Formula & Space group & Case & Functional & Remark & Result \\
\hline
Zn₂HgCdTe₄ & Cm & (001)-plane biaxial strain: -1% & PET-OMat-S (machine-learned potential) & - & atomic volume 32.7 Å³/atom \\
BaAg2ZnPb & Imm2 & - & HSE06 & - & atomic volume 26.4 Å³/atom \\
VCoSc₂O₆ & R3 & - & r2SCAN & - & total magnetic moment per atom 0.40 μB/atom \\
Hg₂PdZr & P4/mmm & - & AM05 & doubtful & Fermi-surface average of v_F 3.687 10⁵ m/s \\
La₄GeAsTe₂ & P2/m & - & PBEsol & - & K_0 63 GPa \\
BeCaO2 & I-42d & - & TM & - & harmonic mean of the directional hole effective masses 1.182 m₀ \\
Mg2GaN & R-3m & - & LDA & - & formation enthalpy -0.68 eV per atom \\
ScLa₂Te & R-3m & - & PBEsol+SOC & - & electronic DOS in a window of about ±0.2 eV centered on the Fermi energy 1.456 states/eV per atom \\